Calculated properties

## In2TeSe4 in I4/m
Kwant, on bands from HSE06 with spin-orbit coupling results
remark: or more, for an indirect gap, without phonons
tunneling resistance-area product (RA) at zero bias: 5 log₁₀ of Ω cm²

## Cs2PbO2 in P-1
Kwant, on bands from HSE06 with spin-orbit coupling results
remark: or more
tunneling resistance-area product (RA) at zero bias: 5 log₁₀ of Ω cm²